Calculated properties

Calculations on the I_S defect (site 1 of 3) in Mo1 S3 Se1 Ta1 (space group #156) (sublattice concentration 1/12) with vdW-DF-cx (remark: doubtful: it includes the strain energy of another functional's geometry) yield a substitutional energy of 0.5 eV.
With r²SCAN, we obtain for the neutral H_i defect in rock-salt barium monotelluride (space group #225) (32-atom simulation cell) a total magnetic moment per cell of 1 Bohr magnetons and a largest on-site spin moment of 0.202 Bohr magnetons.
Calculations on In1 N4 Zr3 (space group #221) with GGA-PBE yield a density ρ of 7.367 g/cc, a mean distance to the closest neighbouring atom of 2.322 Å, an a of 4.645 Å, a mean separation ⟨d⟩ between indium and its 6 closest neighbors of 2.322 Å and a mean separation ⟨d⟩ between zirconium and its 6 closest neighbors of 2.322 Å.
Calculations on Ca2 Cl1 Sb1 (11-20) (space group #156) (slab thickness = 9.2 Å) with DFT-LDA yield a valence band maximum below the vacuum level of 4.2 eV.
Calculations on the neutral v_Ge defect (next to 4 Ge) in Ge7 Si1 (space group #215) (in the germanium-rich limit, using a cell of 64 atoms) with GGA-PBE (remark: doubtful) yield a ΔEf of 2.2 eV.
With rev-vdW-DF2, we obtain for B27-titanium monoboride (001) (slab thickness = 4.5 Å) a work function Φ of 4.0 eV.
Calculations on Ni1 Pt1 Si2 (space group #31) with GGA-PBEsol yield a formation enthalpy of -0.6 eV per atom.
Calculations on the neutral H_i defect in rutile-type iridium(IV) oxide (24-atom supercell at +0.75% equibiaxial strain parallel to (001), O-rich growth conditions) with GGA-PBEsol yield a ΔEf of 0.0 eV.
With GGA-PBEsol, we obtain for the neutral v_Ni defect in Ba1 Ni1 Se2 (space group #166) (supercell size: 32 atoms, reference: pure elements) a ΔEf of 0.8 eV.
With PBEsol+D3(BJ), we obtain for a (100) slab of argutite (germanium(IV) oxide) (slab thickness = 4.5 Å) an EA of 6.1 eV.
Calculations on the neutral v_Ba defect in Ba2 La1 O6 Ta1 (space group #148) (supercell size: 40 atoms, reference: pure elements) with GGA-PBEsol (remark: doubtful) yield a ΔEf of 8.2 eV.
Calculations on the neutral v_Br defect (site 2 of 3) in cesium aluminum bromide (space group #62) (supercell size: 24 atoms, reference: pure elements) with GGA-PBE yield a ΔEf of 3.2 eV.
Calculations on Cu1 In1 Se4 Zn2 (space group #121) with GGA-PBE yield a theoretical HOMO-LUMO energy gap ΔEHL of 0.183 eV.
Calculations on TaMoS2Te2 (space group P-6m2) with r2SCAN+rVV10 (remark: doubtful) yield an electronic DOS in a window of about ±0.4 eV centered on the Fermi energy of 0.475 states/eV per atom.
Calculations on Cr2 F8 Li1 Na1 (space group #71) with MACE-MPA-0+D3(BJ) (machine-learned potential) yield a volume per atom of 12 Å^3/atom.
Calculations on stannic selenide (space group #227) with r²SCAN yield a theoretical band-gap energy of 0.5 eV. In the lab, SnSe2 (P-3m1) shows a band gap of 1.05 eV (approximate value).